First-principles data

DFT (PBEsol) gives Lu4FeZn3 (space group P4/mmm) a volumetric mass density of 10.30 g/cm3, a mean nearest-neighbour (NN) spacing of 2.895 Å, a unit-cell edge length a of 3.325 Å, a cell length c of 13.88 Å and an avg. 1NN shell distance (Lu site) of 3.058 Å.
DFT (r2SCAN) gives Sr3Ag4Si2 (space group C2/m) a volumetric mass density of 5.365 g/cm3, a mean nearest-neighbour (NN) spacing of 2.769 Å, a unit-cell edge length a of 11.69 Å, a length of lattice vector b of 4.528 Å, a cell length c of 8.955 Å and a lattice angle β of the conventional cell of 101.3 degrees.
DFT (r2SCAN) gives orthorhombic TiAg$_2$BeTe$_4$ (space group Ama2) a volumetric mass density of 5.611 g/cm3, a mean nearest-neighbour (NN) spacing of 2.561 Å, a unit-cell edge length a of 8.485 Å, a length of lattice vector b of 8.814 Å, a cell length c of 12.39 Å and an average distance from the Ti site to its 4 nearest neighbors of 2.635 Å.
DFT (r2SCAN) gives cubic Sn$_4$Pt$_5$Ag$_3$Zr$_4$ (space group P$\bar{4}$3m) a volumetric mass density of 11.87 g/cm3, a mean nearest-neighbour (NN) spacing of 2.851 Å, a unit-cell edge length a of 6.689 Å and an average distance from the Pt site to its 8 nearest neighbors of 2.888 Å.
hybrid DFT (HSE06) predicts that Al2PSb (space group P1) has a volumetric mass density of 3.496 g/cm3, a mean nearest-neighbour (NN) spacing of 2.447 Å, a unit-cell edge length a of 7.107 Å, a length of lattice vector b of 7.117 Å and a cell length c of 8.227 Å.
DFT (PBEsol) gives NbCo4Ru5 (space group P4/mmm) a volumetric mass density of 11.07 g/cm3, a mean nearest-neighbour (NN) spacing of 2.536 Å, a unit-cell edge length a of 2.613 Å, a cell length c of 18.32 Å and an avg. 1NN shell distance (Ru site) of 2.543 Å.
DFT (r2SCAN) predicts that hexagonal SrP (space group P6$_3$/mmc) (optimized from the NiAs prototype) has a volumetric mass density of 3.308 g/cm3, a mean nearest-neighbour (NN) spacing of 3.129 Å, a unit-cell edge length a of 4.093 Å, a cell length c of 8.205 Å and a shortest Sr–X distance (X any atom) of 3.129 Å.
DFT (r2SCAN) predicts that CoCuBi3 (space group P63mc) has a volumetric mass density of 10.94 g/cm3, a mean nearest-neighbour (NN) spacing of 2.714 Å, a unit-cell edge length a of 4.445 Å, a cell length c of 13.30 Å and an avg. 1NN shell distance (Bi site) of 2.820 Å.
DFT (r2SCAN) predicts that rhombohedral Hg$_2$Mg$_2$SSe$_3$ (space group R3m) has a volumetric mass density of 5.532 g/cm3, a mean nearest-neighbour (NN) spacing of 2.568 Å, a unit-cell edge length a of 4.243 Å, a cell length c of 41.51 Å and an average distance from the Mg site to its 4 nearest neighbors of 2.545 Å.
DFT (r2SCAN) predicts that rhombohedral RuIr$_3$Se$_8$ (space group R$\bar{3}$) has a volumetric mass density of 9.913 g/cm3, a mean nearest-neighbour (NN) spacing of 2.484 Å, a unit-cell edge length a of 8.532 Å, a cell length c of 10.44 Å and an average distance from the Se site to its 3 nearest neighbors of 2.495 Å.
DFT (PBEsol) predicts that tetragonal AuUP$_2$ (space group I4/mmm) has a volumetric mass density of 12.14 g/cm3, a mean nearest-neighbour (NN) spacing of 2.734 Å, a unit-cell edge length a of 3.876 Å, a cell length c of 18.10 Å and an average distance from the Au site to its 8 nearest neighbors of 2.759 Å.
DFT (PBEsol) gives ScGe3 (space group P63/mmc) a volumetric mass density of 6.084 g/cm3, a mean nearest-neighbour (NN) spacing of 2.794 Å, a unit-cell edge length a of 5.654 Å, a cell length c of 5.183 Å and an average distance from the Sc site to its 12 nearest neighbors of 2.951 Å.
DFT (PBEsol) predicts that rhombohedral Zn$_4$Ir$_3$ (space group R$\bar{3}$m) has a volumetric mass density of 13.59 g/cm3, a mean nearest-neighbour (NN) spacing of 2.502 Å, a unit-cell edge length a of 4.226 Å, a cell length c of 19.86 Å and an avg. 1NN shell distance (Zn site) of 2.775 Å.
DFT (r2SCAN) predicts that tetragonal CoIrZr$_6$ (space group I4/mmm) has a volumetric mass density of 8.240 g/cm3, a mean nearest-neighbour (NN) spacing of 2.905 Å, a unit-cell edge length a of 4.629 Å, a cell length c of 15.02 Å and an avg. 1NN shell distance (Zr site) of 3.156 Å.
r2SCAN+rVV10 gives monoclinic ReTa$_4$S$_{10}$ (space group Cm) a volumetric mass density of 7.151 g/cm3, a mean nearest-neighbour (NN) spacing of 2.433 Å, a unit-cell edge length a of 18.01 Å, a length of lattice vector b of 3.285 Å, a cell length c of 9.757 Å and a lattice angle β of the conventional cell of 98.10 degrees.
DFT (PBEsol) predicts that orthorhombic AlMnLa (space group Imma) has a volumetric mass density of 6.067 g/cm3, a mean nearest-neighbour (NN) spacing of 2.887 Å, a unit-cell edge length a of 5.482 Å, a length of lattice vector b of 5.737 Å, a cell length c of 7.688 Å and an average distance from the La site to its 16 nearest neighbors of 3.292 Å.
DFT (r2SCAN) gives tetragonal WKCs$_2$BrCl$_5$ (space group I4mm) a volumetric mass density of 3.896 g/cm3, a mean nearest-neighbour (NN) spacing of 2.761 Å, a unit-cell edge length a of 7.594 Å, a cell length c of 11.03 Å and an average distance from the W site to its 6 nearest neighbors of 2.441 Å.
DFT (r2SCAN) gives HfTi3O8 (space group P2) a volumetric mass density of 5.810 g/cm3, a mean nearest-neighbour (NN) spacing of 1.901 Å, a unit-cell edge length a of 4.640 Å, a length of lattice vector b of 5.566 Å, a cell length c of 4.982 Å and a lattice angle β of the conventional cell of 90.85 degrees.
DFT (r2SCAN) predicts that trigonal ZrSi$_5$C$_3$Ge$_3$ (space group P3m1) has a volumetric mass density of 4.500 g/cm3, a mean nearest-neighbour (NN) spacing of 2.088 Å, a unit-cell edge length a of 3.216 Å, a cell length c of 20.01 Å and an average distance from the Zr site to its 10 nearest neighbors of 3.056 Å.
DFT (r2SCAN) gives In2GaAl2BAs6 (space group P1) (P1 order with 55% unlike pairs) a volumetric mass density of 4.929 g/cm3, a mean nearest-neighbour (NN) spacing of 2.368 Å, a unit-cell edge length a of 7.996 Å, a length of lattice vector b of 8.058 Å and a cell length c of 10.54 Å.
Measurements on Ta2O5 (phase not stated) find a density of 8.2 g/cm³ (printed as specific gravity). rVV10 predicts that Ta2O5 (space group C2/m) has a volumetric mass density of 7.349 g/cm3, a mean nearest-neighbour (NN) spacing of 1.931 Å, a unit-cell edge length a of 13.18 Å, a length of lattice vector b of 3.873 Å, a cell length c of 3.911 Å and a lattice angle β of the conventional cell of 90.27 degrees.
DFT (r2SCAN) gives Ag2 Ce1 N2 (space group P-3m1) a volumetric mass density of 8.434 g/cm3, a mean nearest-neighbour (NN) spacing of 2.411 Å, a unit-cell edge length a of 3.630 Å, a cell length c of 6.621 Å and an average distance from the Ag site to its 7 nearest neighbors of 2.671 Å.
DFT (r2SCAN) predicts that CrTe (space group I-4m2) (remark: not the ground state) has a volumetric mass density of 5.452 g/cm3, a mean nearest-neighbour (NN) spacing of 2.735 Å, a unit-cell edge length a of 5.023 Å, a cell length c of 4.337 Å and an average distance from the Cr site to its 4 nearest neighbors of 2.735 Å.
Measurements on CaCN2 (R-3m) find a density of 2.29 g/cm³ (given as specific gravity). DFT (PBEsol) gives CaCN2 (space group P63/mmc) a volumetric mass density of 2.322 g/cm3, a mean nearest-neighbour (NN) spacing of 1.538 Å, a unit-cell edge length a of 3.663 Å, a cell length c of 9.859 Å and an average distance from the Ca site to its 6 nearest neighbors of 2.447 Å.